DFT results

GaAs, gallium–arsenic divacancy, charge -2, atom: Ga with 3 As at 2.51 to 2.63 Å and 1 Ga at 2.92 Å, 2.0 Å from the defect; r²SCAN; QTAIM atomic charge of Ga in the ground state: 0.46 e; Δq_Bader(Ga) relative to the pristine bulk: -0.21 e
pristine surface of amorphous InGaZnO₄, surface Ga atom (bonded to 3 O, and to Co of the adsorbate; 1.9 Å below the adsorbate-free surface's top heavy atom) beside intact adsorbed CoCp(CO)2, adsorbed at a surface density of 0.86 × 10¹⁴ per cm²; r2SCAN on r2SCAN+rVV10 geometries (remark: one small patch, and a learned potential made the glass; a bond of the surface opens); Q_Bader of Ga (ground state): 1.48 e; Q_Bader of Ga (final state, incl. core-hole charge): 1.68 e